crystal  case  method  remark  result
wurtzite AlN with Ca on 16.7% of the cation sites and Hf on 16.7% of the cation sites  (0001) film at +2% biaxial strain, one quasi-random Al32Ca8Hf8N48 cell  r2SCAN  the same calculation in r2SCAN+rVV10 missed its lab check  optical dielectric constant normal to the c-axis 4.95; ε∞,∥ 5.13
reaction [Si(C2H4NO2)2(OH)2] + H2O ⇌ [Si(C2H4NO2)2(OH)3]⁻ + H⁺ in aqueous solution  ligand, in any protonation state: glycinate  ωB97M-V/C-PCM//B3LYP-D4 with no outer waters and a literature proton hydration energy  the same calculation in ωB97M-V/SMD missed its lab check  acid dissociation exponent at 25 °C 15.5
baddeleyite-type HfO2  S substitutional on O (S_O), charge +3, spin 1/2, on the O site with 3 Hf at a mean 2.08 Å, about C1 symmetry, nucleus: O with 4 Hf at 2.10 to 2.26 Å, 2.89 Å from the atom with the most spin  PBEsol on HSE06 geometries  this charge is never the stable one  Fermi contact hyperfine coupling a_iso of ¹⁷O -4.55 MHz; uniaxial hyperfine constant b of the oxygen-17 nucleus (A∥ = a + 2b) -2.67 MHz; ¹⁷O CQ -0.86 MHz; spin-up minus spin-down electron count in the atom's Voronoi cell 0.018 electrons
rutile TiO2 with 2 Al for Ti and 1 O vacancy in 12 formula units  one quasi-random cell, stress-free  LDA  not checked against measurements  energy relative to 0.833 rutile TiO2 + 0.083 corundum Al2O3 164.7 meV per formula unit